Task: estimate the transition-state theory on optB88-vdW//r2SCAN+rVV10 (no better than guessing on published processes) result for the initial uptake of tricarbonyl(2,3-dimethylbutadiene)ruthenium with no inhibitor on pristine Co(0001) against a methylated amorphous SiO₂ model of SiOCH bearing 2.8 Si-CH₃ and 1.4 OH groups per nm² (precursor at 10 Pa) (remark: r2SCAN+rVV10 missed its lab check on sticking probabilities; first steps on ideal surfaces, not a film's selectivity; one patch of a glass that a learned potential made; the limits are for a further step that takes 1 s or no time; the slab may have a lower form; this approach missed its lab check on selectivity; uptake on Co(0001) may be too high; uptake on SiOCH may be too low).
Answer: lower estimate of log10 of the relative uptake rate, Co(0001) vs. SiOCH, at T = 250 °C 9.7, lower estimate of log10 of the relative uptake rate, Co(0001) vs. SiOCH, at T = 350 °C 9.2, upper limit of log10 of the uptake rate on Co(0001) over that on SiOCH at 250 °C 11.5 and upper limit of log10 of the uptake rate on Co(0001) over that on SiOCH at 350 °C 11.7